DFT results

GGA-PBE run on PbB2SiO6 (R-3) finished: formation energy = -2.2 eV/atom
rVV10 run on ordered W0.5Mo0.5S0.5Te1.5 (P3m1, trigonal) finished: formation energy = -0.2 eV/atom
LDA run on ZrSn2SSe5 (P3m1, trigonal) (remark: doubtful: it includes the strain energy of another functional's geometry) finished: formation energy = -0.7 eV/atom
r2SCAN+D3(BJ) run on α-quartz SiO2 (P3_221, trigonal) (remark: doubtful: it includes the strain energy of another functional's geometry) finished: formation energy = -3.1 eV/atom [lab value: formation enthalpy = -910.9 kJ/mol, or -3.147 eV/atom (low quartz (α-quartz), 298 K)]
GGA-PBE run on TiPtS2Se2 (P2/m, monoclinic) (remark: doubtful: it includes the strain energy of another functional's geometry) finished: formation energy = -0.7 eV/atom
PBE+D3(BJ) run on ordered TaSe1.5Te0.5 (P3m1, trigonal) finished: formation energy = -0.7 eV/atom
LDA run on LaScO3 (lanthanum scandium oxide) (R-3c, rhombohedral) finished: formation energy = -3.9 eV/atom
MACE-MPA-0 (machine-learned potential) run on Sr3NP (Pm-3m, cubic) finished: formation energy = -0.8 eV/atom
vdW-DF-cx run on monoclinic In2Ge2O7 (remark: doubtful: it includes the strain energy of another functional's geometry) finished: formation energy = -1.7 eV/atom
r²SCAN run on TaMoN2 (tantalum molybdenum nitride) (P3m1, trigonal) finished: formation energy = -0.8 eV/atom
revTPSS run on Ba5Bi3 intermetallic (P6_3/mcm, hexagonal) (remark: doubtful: it includes the strain energy of another functional's geometry) finished: formation energy = -1.0 eV/atom
PBEsol+D3 run on BaSrIn2O5 (Cc) (remark: doubtful: it includes the strain energy of another functional's geometry) finished: formation energy = -2.3 eV/atom
GGA-PBE run on Ho2Fe3Sb4 (I4/mmm) finished: formation energy = -0.3 eV/atom
rev-vdW-DF2 run on Pb3SeO6 (P2_1/m, monoclinic) finished: formation energy = -1.1 eV/atom
LDA run on RbTaO3 (rubidium tantalum oxide) (Amm2, orthorhombic) finished: formation energy = -2.9 eV/atom
GGA-PBEsol run on LaHfNO2 (Imma, orthorhombic) finished: formation energy = -2.8 eV/atom